First-principles data

Formula; Symmetry; Case; Method; Remark; Result
amorphous SiO2 with 4.1 OH per nm²; -; "band of the twist of CH2 bonded to C and N (mixed with the wag of CH2 bonded to C and N; the higher in wavenumber of 2 such; one mode per cell) at the reacting site before the step O-H* + (O)2Hf(NEtMe)2* → (O)3Hf(NEtMe)* + HNEtMe (earlier: Hf(NEtMe)4 binds at O-H and loses NEtMe as HNEtMe, then the grafted group loses NEtMe as HNEtMe to another O-H), 1.5 nm² cell"; GGA-PBEsol; "not checked against measurements; one small patch, and a learned potential made the glass"; infrared intensity (per cell, field normal to the surface) 0.3 km/mol
the third transition state in the aqueous cleavage of the Ta-O bond of TaO(OH)2-OTaO(OH)2 (a cluster model of Ta2O5) by HF2⁻; -; "3 further explicit waters, etchant at 1 mol/L, a path on which the metal first binds the new group; at this point: Ta-F forms"; B3LYP-D4/C-PCM; -; "Ta-O distance (bond to the leaving group) 1.963 Å; magnitude of the imaginary frequency 83 cm-1; Ta-F distance (forming bond) 3.157 Å; angle between the forming bond and the bond to the leaving group 72 degrees"
wurtzite gallium(III) nitride; P63mc; Zn–Fe defect pair (Zn_Ga–Fe_Ga), charge -1, spin 5/2, about Cs symmetry, nucleus: Zn with 4 N at 2.02 to 2.03 Å, part of the defect, 3.17 Å from the atom with the most spin; HSE; -; "quadrupole coupling eQVzz/h of ⁶⁷Zn 3.05 MHz; field-gradient asymmetry η 0.46; net spin on the atom (in its Voronoi cell) 0.011 electrons; net s spin on the atom (in its PAW sphere) 0.001 electrons; net p spin on the atom (in its PAW sphere) 0.005 electrons; net d spin on the atom (in its PAW sphere) 0.005 electrons"
4H-SiC; P63mc; B on C's site next to vanadium (V, which isn't a vacancy) on Si's site, in its lowest form at each charge; HSE; "the pair may not be bound; not checked against measurements"; "transition level above the valence band top at a hydrostatic volume change of -1.5% (-1/-2) 2.947 eV; transition level above the valence band top at a hydrostatic volume change of +1.5% (-1/-2) 2.834 eV; transition level above the valence band top at -2% biaxial strain in the (001) plane (-1/-2) 2.966 eV; transition level above the valence band top at +2% biaxial strain in the (001) plane (-1/-2) 2.642 eV; transition level above the valence band top at -1% strain under uniaxial stress along [100] in the most favourable orientation (-1/-2) 2.864 eV; transition level above the valence band top at +1% strain under uniaxial stress along [100] in the most favourable orientation (-1/-2) 2.829 eV"
H loss from cyclo[CH(CH3)CH2CH2CH2CH2]* to the surface, giving cyclo[C(CH3)CH2CH2CH2CH2]* + H*, on Ir(100); -; -; harmonic transition-state theory on RPBE//rev-vdW-DF2; -; "log10 of the backward rate constant in s⁻¹ (300 °C, per site at unit coverages) 6.0; log10 of the reaction probability per collision from the gas (300 °C) -14.0"
monoclinic zirconium oxide; P21/c; substitutional W on the Zr site (W_Zr), charge 0, spin 1, about C1 symmetry, nucleus: O with 3 Zr at 2.17 to 2.28 Å and 1 W at 2.20 Å, 2.2 Å from the atom with the most spin; r2SCAN on HSE06 geometries; -; "quadrupole coupling eQVzz/h of ¹⁷O -1.66 MHz; net spin on the atom (in its Voronoi cell) 0.039 electrons"
fluorine substituting for oxygen in amorphous indium gallium zinc oxide (In:Ga:Zn = 10:1:1); -; -; HSE06 (relaxed in HSE06); "a learned potential made the glass; not checked against measurements; some sites trap no further electrons; some of its traps are shallow in r2SCAN, and may ionise in a larger cell"; standard deviation over sites of the transition level (+1/-1) 0.39 eV
α-phase Ga2O3 (space group R-3c) with 3.12% of the Ga atoms replaced by W (1.3×10²¹ cm⁻³); -; neutral dopant array, unrelaxed cell (undoped r2SCAN lattice), site symmetry 3, SOC off; r²SCAN; not checked against measurements; "band velocity relative to the undoped band's (corrected for the array's band folding, conduction band, at the level that one electron per dopant would reach) 0.99; spectral weight kept by the unfolded band (conduction band, at the level that one electron per dopant would reach) 97 %; share of the band on W (conduction band, at the level that one electron per dopant would reach) 0.9 %; share of the band on the replaced atom before doping (conduction band, at the level that one electron per dopant would reach) 1.6 %"